DFT results

According to PBE+D3(BJ), the (100) AlGa2Sb3 surface (Imm2, #44) (8.7 Å thick film) (remark: doubtful: it includes the strain energy of another functional's geometry) has a surface energy σ of 0.7 J m⁻². At the PET-OMat-S (machine-learned potential) level, Sc3GaIn2N6 (Pm) shows an elastic Debye temperature θ_D of 523.0 K. At the WC level, Sb at the Si position in sinoite (disilicon dinitride oxide) (1-in-12 replacement) shows a net μ_spin per cell of 1 Bohr magnetons and a largest single-site spin moment (m_max) of 0.311 Bohr magnetons. At the PBE level, MoWGe2Si2 (P4mm, #99) shows an a-axis lattice constant of 3.281 Å, a c lattice constant of 8.087 Å, a ρ of 9.177 g/cc, a mean nearest-neighbor separation of 2.645 Å and a shortest interatomic contact of 2.633 Å. At the r2SCAN level, N at the O position (next to 1 Cr and 2 Nb) in CrNbO4 (chromium niobate) (I-4m2, #119) (with 25% nitrogen) (remark: doubtful) shows a density of electronic states g(E) within roughly 0.4 eV on either side of the Fermi level of 0.165 states/eV per atom. At the PBE level, the (010) Rh2O3(II)-type indium oxide surface (11.2 Å thick film) shows an electron affinity of 6.1 eV. When In2O3 (Ia-3) is measured, the electron affinity is 4.5 eV. According to PBE+D3(BJ), I at the S position in In4Se3S (P3m1, #156) (1-in-4 replacement) has a calculated largest spacing between adjacent energy levels near the Fermi level of 0.382 eV and a calculated energy separation between the highest filled and lowest empty states of 0.000 eV. At the PBE level, the (11-20) TiSiC2 surface (P3m1, #156) (4.9 Å thick film) shows an electron affinity of 3.8 eV. According to B3LYP, CsCuO2 (Cmcm) (remark: doubtful) has a calculated largest spacing between adjacent energy levels near the Fermi level of 3.170 eV. According to HSE06, MgO (magnesium oxide) (Fm-3m, #225) has a calculated band gap of 6.2 eV. In experiments on it, the band gap is 7.8 eV (direct). At the PBE level, Cu at the Fe position in FeBaF4 (Cmc2_1, #36) (1-in-4 replacement) (remark: doubtful) shows a unit-cell edge length b of 15.01 Å. According to LDA, Ti4C3N (R-3m) has a density of electronic states g(E) within roughly 0.4 eV on either side of the Fermi level of 0.219 states/eV per atom.